First-principles data

Compound  Symmetry  System  Method  Result
GeSi3  P21/m  at 4.5 GPa  r²SCAN  calculated smallest direct gap 0.414 eV
Ir5Mo7Pt3W  Pm, no. 6  under uniaxial strain of +2% in the [001] direction, other dimensions fixed  PBEsol  density of states within about 0.4 eV of the Fermi energy 0.608 states/eV per atom; E_strained − E_unstrained 9.848 meV per atom; σ_uniaxial (tensile > 0) 10.78 GPa
AgInBr2  P-3m1  -  B3LYP  calculated smallest direct gap 2.992 eV
Ge4Si2V6Zr  P6/mmm, no. 191  -  PBE  maximum spin magnetic moment on a single atom 0.000 Bohr magnetons